Simulation summary

Calculations on the (11-20) Ge2 Mg1 Sr1 Zn2 surface [P-3m1, trigonal] (8.6 Å film) with GAM yield a density of states within about 0.2 eV of the Fermi level of 0.215 states/eV per atom.
With HISS, we obtain for the (100) Ca1 Fe1 Mn1 Si2 surface [I-4m2, tetragonal] (3.8 Å film) (remark: doubtful) a density of states within about 0.2 eV of the Fermi level of 0.277 states/eV per atom and a spin polarisation near the Fermi level of 33.60 %.
Calculations on the (10-11) surface of Ba4Zn2In [R-3m] (9.8 Å film) with PBEsol yield a density of states within about 0.2 eV of the Fermi level of 0.910 states/eV per atom.
Calculations on the (100) Co1 Fe2 Pt1 surface [I-4m2, tetragonal] (7.2 Å film) with PBEsol yield a density of states within about 0.2 eV of the Fermi level of 1.059 states/eV per atom, a spin polarisation near the Fermi level of -58.36 % and a largest spin moment on one atom of 2.999 μB.